| Compound | Symmetry | System | Theory | Remark | Result |
|---|---|---|---|---|---|
| S-site-doped 2H-WS2 (P63/mmc) with an atomic ratio Se/(S + Se) of 1% (3.7×10²⁰ cm⁻³) | - | layered bulk, periodic dopants (q = 0), undoped r2SCAN+rVV10 cell, w/o SOC | LAK on r2SCAN+rVV10 geometries | not checked against measurements | free carriers per dopant in the host bands 0.00 |
| Ga3AlP4 | P-43m | Si on Ga's site, an ordered alloy | DD-RSH-CAM | this charge state isn't settled | nearest-neighbor Si-P distance (charge state 0) 2.27 Å; off-center distance of the Si dopant, charge state 0 0.04 Å |